Simulation summary

r²SCAN predicts that interstitial oxygen at an asymmetric 64° grain boundary in hexagonal close-packed ruthenium, boundary planes (8 9̄ 1 12)/(3 2 5̄ 1̄8) (site ranked 116 of 159 by stability with a machine-learned interatomic potential (1 = most stable), 0.8 solute atoms/nm²) has a minimum O-Ru internuclear distance of 1.91 Å, a Bader partial charge on the O solute of -0.98 e and an O solute Voronoi volume of 10.1 Å^3.